{"compound": "Au2Ir3B2", "space_group": "P63/mmc", "method": "DFT (r2SCAN)", "ρ [g/cm^3]": 17.88, "energy relative to competing phases [meV per atom]": 78, "energy of cohesion [eV atom⁻¹]": 5.90, "D(EF) [per eV per atom]": 0.44}